CH$_3$CH$_2$OH adsorbed on PF$_3$-precovered Mo(110) with 3.6 PF$_3$ per nm², 1.12 nm² of surface per periodic cell
functional: rev-vdW-DF2
d$_{min}$(O–Mo), adsorbate O to surface Mo: 2.35 Å
d(C–H) in the adsorbate: 1.10 Å
r(C–C) within the adsorbate: 1.51 Å
d(C–O) in the adsorbate: 1.50 Å
d(O–H) in the adsorbate: 0.99 Å